DFT results

Q: What does HSE06 hybrid DFT give for near-interface W_Zn plus H in an a-HfO2/a-InGaZn4O7 stack (0.3 Å into the amorphous HfO2 from interface 1) (remark: one site in one model; includes a wider rearrangement of the stack; the passivant doesn't stay bonded at the defect; not checked against measurements)?
A: The H binding energy relative to interstitial H 5.8 Å into a-InGaZn4O7, positive if bound, EF at the VBM of a-InGaZn4O7 is 0.00 eV, the Eb (positive if bound) vs. interstitial H 5.8 Å into amorphous InGaZn4O7, EF at mid-gap of amorphous InGaZn4O7 is 0.00 eV and the H binding energy relative to interstitial H 5.8 Å into a-InGaZn4O7, positive if bound, EF at the CBM of a-InGaZn4O7 is 0.00 eV.

Q: What does r²SCAN on r²SCAN+rVV10 geometries give for intact adsorbed EtCOOH on OH-terminated anatase TiO2(001) (4.7 terminal OH nm⁻²) (coverage 0.78 per nm²) (remark: the real surface's full reconstruction is left out)?
A: The adsorption-induced vacuum level shift ΔE_vac (relative to the surface without adsorbate) is -0.59 eV.

Q: What does r2SCAN meta-GGA give for Ge on Si's site at the C core of the Frank partial of vacancy type in SiC in P63mc (4H polytype, Burgers vector 1/4[0001], line along ⟨11-20⟩, fault plane (0001), lowest core structure found, one defect per 12.3 Å of line)?
A: The nearest-neighbour distance of Ge in the bulk, charge state 0 is 1.96 Å, the Löwdin atomic charge on Ge in the bulk (q = 0) is 0.89 e and the relaxation volume in the bulk, charge state 0 is 3.0 Å³.

Q: What does r²SCAN+rVV10 give for a rearranged form of bare C54-TiSi2(001), after adsorbing 3.8 F per nm² (1.57 nm² cell) (remark: a rebuilt layer, which a real surface needn't reach)?
A: The back bonds broken per computational cell is 13.